First-principles data

## HfLuF₇ (P4₂mc, tetragonal), element: F, temperature: 800, vacancies: 0
PET-MAD, by classical dynamics results
universal-potential MD activation energy Q for fluorine diffusion in the ideal crystal: 0.25 eV

## Ba3AlSnF5 (R-3m), element: F, temperature: 800, vacancies: 0
PET-MAD, by classical dynamics results
remark: the mean slope of a curved Arrhenius plot
universal-potential MD activation energy Q for fluorine diffusion in the ideal crystal: 0.86 eV

## RbBaF3 (Pnma), element: F, temperature: 800, vacancies: 0
PET-MAD, by classical dynamics results
universal-potential MD activation energy Q for fluorine diffusion in the ideal crystal: 0.54 eV